CHOH adsorbed on Ru(10-15) precovered with 0.6 cymene per nm², 1.69 nm² cell, cymene: p-cymene
functional: rev-vdW-DF2
remark: the search may have missed a lower arrangement of the layer
shortest C–Ru bond length between adsorbate and surface: 2.05 Å
C–H bond distance in the adsorbate: 1.11 Å
C–O bond distance in the adsorbate: 1.39 Å
O–H bond distance in the adsorbate: 0.99 Å